compound, space group, system, theory, ionization energy [eV]
InGaBi2, P3m1, "(11-20) surface, 4.6 Å film", DFT (PBE), 4.38